Computed values

At the PBEsol level, a (0001) thin film of Sn2V (~7 Å thick) shows a lattice parameter a of 5.216 Å, a b lattice parameter of 9.034 Å, an average nearest-neighbor distance ⟨dNN⟩ of 2.817 Å and an out-of-plane distance between the outermost atoms of 5.166 Å.
According to r2SCAN, an Al atom occupying a Zn lattice site in ZnMg4Sr5 in P4/mmm (site fraction 1/4) has a lattice parameter a of 4.074 Å, a c-axis lattice parameter of 21.27 Å, an average nearest-neighbor distance at the 8-coordinate dopant site of 3.434 Å and a change in cell volume per atom of 0.420 %.
At the PBEsol level, a Mg atom occupying an In lattice site in InNi2U2 in P4/mbm (site fraction 1/6) shows a lattice parameter a of 7.474 Å, a c-axis lattice parameter of 3.243 Å, an average nearest-neighbor distance at the 14-coordinate dopant site of 3.120 Å and a change in cell volume per atom of -0.544 %.
According to HSE06, LAO (LaAlO3) in Imma has a lattice parameter a of 5.345 Å, a b lattice parameter of 7.551 Å and a c-axis lattice parameter of 5.365 Å.
At the r2SCAN level, a Cd atom occupying an Al lattice site (site 3 of 3) in Al5Ag4Ca2 in Fmmm (site fraction 1/15) shows a lattice parameter a of 5.505 Å, a b lattice parameter of 9.392 Å, a c-axis lattice parameter of 17.38 Å, an average nearest-neighbor distance at the 6-coordinate dopant site of 2.755 Å and a change in cell volume per atom of 0.853 %.
According to r2SCAN, Nb2TiK3O9 in P-3m1 has a lattice parameter a of 5.620 Å and a c-axis lattice parameter of 6.885 Å.
According to r2SCAN, Al5Cr2Hf in C2/m has a lattice parameter a of 5.495 Å, a b lattice parameter of 5.702 Å and a c-axis lattice parameter of 8.146 Å.
According to r2SCAN, a Sn atom occupying a Hf lattice site in HfScN2 in P4/mmm (site fraction 1/8) has a lattice parameter a of 3.195 Å, a c-axis lattice parameter of 4.491 Å, an average nearest-neighbor distance at the 6-coordinate dopant site of 2.234 Å and a change in cell volume per atom of 0.390 %.
According to r2SCAN, a Br atom occupying a S lattice site (next to 1 Cd and 3 Hg) in Hg3CdMgS5 in R3m (site fraction 1/20) has a lattice parameter a of 4.178 Å, a c-axis lattice parameter of 51.04 Å, an average nearest-neighbor distance at the 4-coordinate dopant site of 2.908 Å and a change in cell volume per atom of 2.018 %.
At the r2SCAN level, a Nb atom occupying a Ta lattice site in W3Ta2C5 in P-6m2 (12.5% Nb substitution) shows a lattice parameter a of 2.959 Å, a c-axis lattice parameter of 14.27 Å, an average nearest-neighbor distance at the 6-coordinate dopant site of 2.266 Å and a change in cell volume per atom of 0.007 %.
At the r2SCAN level, Pb substituting for In in Mg2AgInTe4 in I-42m (1 in 5) shows a lattice parameter a of 6.532 Å, a c-axis lattice parameter of 12.87 Å, an average nearest-neighbor distance at the 4-coordinate dopant site of 3.008 Å and a change in cell volume per atom of 1.080 %.
According to r2SCAN, a Nb atom occupying an Al lattice site in AlWO4 in C2/m (site fraction 1/8) has a lattice parameter a of 9.235 Å, a b lattice parameter of 5.695 Å, a c-axis lattice parameter of 4.616 Å, an average nearest-neighbor distance at the 6-coordinate dopant site of 1.987 Å and a change in cell volume per atom of 2.134 %.